First-principles data

formula & case & theory & remark & mean energy of the lowest majority-spin W d level in the conduction band (above the valence band edge) [eV] & bottom of the lowest majority-spin W d level in the conduction band (above the valence band edge) [eV] & top of the lowest majority-spin W d level in the conduction band (above the valence band edge) [eV] & filling of the lowest majority-spin W d level in the conduction band [%] & share on W of the lowest majority-spin W d level in the conduction band [%] \\
\hline
R3m phase of InGaZnO$_4$ with tungsten impurities occupying 4% of the indium lattice sites (4.9×10²⁰ per cm³) & Ga–Zn layer-segregated crystal, periodically repeated neutral dopant, fixed undoped r2SCAN cell, 3m-symmetric site, no spin–orbit coupling & LAK on r2SCAN geometries & not checked against measurements; dopant states pin the Fermi level, so the carrier count is an estimate & 2.20 & 2.18 & 2.27 & 100 & 73 \\